r2SCAN+D3(BJ) predicts that V_Al⁰ (6-fold site) in Al₅AgS₈ [F4̄3m] (28-atom cell) has a computed max. energy gap near EF of 1.917 eV and a computed occupied-unoccupied gap of 0.000 eV. GGA-PBE predicts that the (10-10) surface of AuCu3Sn4 [P-3m1] (3.6 Å film) has a computed band gap of 0.00 eV. MACE-MPA-0+D3(BJ) (machine-learned potential) predicts that HfNCl [R-3m] has a volume per atom of 16.9 A^3/atom. DFT-LDA gives the (010) surface of TiNbO4 [Cmmm] (6.7 Å film) a surface energy of 0.84 J m-2. r²SCAN gives Hf2Ti4C3N3 [Cm] a density of states within about 0.4 eV of the Fermi energy of 0.285 states/eV per atom. r²SCAN predicts that IrTiSi₂(0 1 0) [Pmc2₁] (9.3 Å film) (remark: doubtful: it includes the strain energy of another functional's geometry) has a surface energy of 1.64 J m-2. WC predicts that Au_Pt in Ni₆PtFe [Fm3̄m] (1 in 4) has a density of states within about 0.4 eV of the Fermi energy of 1.126 states/eV per atom, a DOS spin polarization near EF of -57.63 % and a maximum atom-resolved spin moment of 2.942 Bohr magnetons. GGA-PBE predicts that v_H⁰ in a sheet of V₂ZrO₆H₂ (33-atom cell, from the pure elements) has an energy of formation of 0.44 eV.